Computed values

* BaAlSn intermetallic (space group No. 187): r2SCAN meta-GGA plasma frequency 3.38 eV, rms Fermi velocity 5.67 ×10⁵ m/s, resistivity times mean free path 24.9 ×10⁻¹⁶ Ω m², lowest plasma frequency 2.33 eV, highest plasma frequency 3.80 eV, resistivity times mean free path along best axis 20.1 ×10⁻¹⁶ Ω m²
* K3Np2O5F2 (space group No. 139): r2SCAN meta-GGA nearest neighbours (Np–O) 2.15 Å, nearest neighbours (Np–F) 2.34 Å, nearest neighbours (K–F) 2.59 Å, nearest neighbours (K–O) 2.91 Å
* SrAlBi intermetallic (space group No. 62): r2SCAN+rVV10 elastic constant (C44) 14.1 GPa, elastic constant (C55) 18.8 GPa, elastic constant (C66) 33.2 GPa
* CsCe2CuSeS3 (space group No. 63): r2SCAN+rVV10 electron density of states mass 0.99 m_e, effective density of conduction states at 300 K 2.5e+19 per cm³, distance to the next conduction band of its spin 0.00 eV, hole density of states mass 30 m_e, effective density of valence states at 300 K 4.1e+21 per cm³, distance to the next valence band of its spin 0.00 eV
* HoNiGa4 intermetallic (space group No. 63): r2SCAN meta-GGA colour CIELAB (L*) 82, colour CIELAB (a*) 1, colour CIELAB (b*) 0.00, colour CIELAB (C*) 1
* MnZnSb (space group P21/m): r2SCAN meta-GGA states at the Fermi level per eV per atom of its element (Mn 3d) 0.72, states at the Fermi level per eV per atom of its element (Zn 3d) 0.008, states at the Fermi level per eV per atom of its element (Sb 5s) 0.015, states at the Fermi level per eV per atom of its element (Sb 5p) 0.21
* bis(thiourea) cadmium thiocyanate (space group No. 2): r2SCAN+rVV10 hole mass (at 27° from a) 6.2 m_e, hole mass (at 18° from [10−1]) 8.1 m_e, hole mass (at 14° from the normal to the ac plane) 11 m_e
* Rb2UTaO6 (space group Fm-3m): HSE06 hybrid DFT computed least direct gap 3.81 eV